Computed values

compound	symmetry	theory	result
Au<sub>2</sub>Sr<sub>2</sub>Ba<sub>3</sub>	C2/m	r2SCAN meta-GGA	⟨V<sub>Bader</sub>⟩(Ba) 39.7 Å^3; ⟨V<sub>Bader</sub>⟩(Sr) 42.6 Å^3; ⟨V<sub>Bader</sub>⟩(Au) 52.0 Å^3
AuS2Br2	P-1	r2SCAN+rVV10	⟨V<sub>Bader</sub>⟩(Au) 21.5 Å^3; ⟨V<sub>Bader</sub>⟩(S) 24.4 Å^3; ⟨V<sub>Bader</sub>⟩(Br) 33.6 Å^3